DFT results

r²SCAN run on ordered Mg0.4Cd0.2Zn0.4S (I-4m2, tetragonal) finished: shear modulus = 24.3 GPa, Young's modulus E = 64.9 GPa, Poisson's ratio σ = 0.34, density ρ = 3.43 g/cm³, K = 66.6 GPa, A^U = 0.96